Computed values

Task: estimate the r²SCAN ΔSCF on r²SCAN+rVV10 geometries result for a surface Zr atom (bonded to 6 O, and to Cl of the adsorbate; 0.8 Å below the adsorbate-free surface's top heavy atom; one of 3 alike) beside the adsorbed product of the step SiCl3* → SiCl2* + Cl* (earlier: Si2Cl6 dissociates at its bond to SiCl3; SiCl3 = trichlorosilyl) on clean (-111) face of ZrO2 in the monoclinic phase (adsorbate coverage of 0.75 per nm²) (remark: its lab check passed, but had no case like this; the product may have lower forms; less sure for a transition metal in a compound).
Answer: core-level Zr 3d5/2 binding-energy shift (relative to the substrate's own line) -0.12 eV, initial-state part of the Zr 3d5/2 shift (relative to the substrate's own line) -0.17 eV and final-state (screening) part of the Zr 3d5/2 shift (relative to the substrate's own line) 0.05 eV

Q: What does r²SCAN ΔSCF on r²SCAN+rVV10 geometries give for a Zr atom (bonded to 4 N, and to 3 N of the surface) of intact adsorbed Zr(NEtMe)4 on bare β-Si3N4(0001) (coverage 0.67 per nm²) (remark: not checked against measurements; the surface is metastable, as it has a lower form; partly dissociated, with a bond stretched by over 18%; less sure for a transition metal in a compound)?
A: The core-level Zr 3d5/2 binding-energy shift (relative to Zr bonded to 4 N in gaseous Zr(NEtMe)4) is 1.96 eV, the initial-state part of the Zr 3d5/2 shift (relative to Zr bonded to 4 N in gaseous Zr(NEtMe)4) is 3.26 eV and the final-state (screening) part of the Zr 3d5/2 shift (relative to Zr bonded to 4 N in gaseous Zr(NEtMe)4) is -1.30 eV.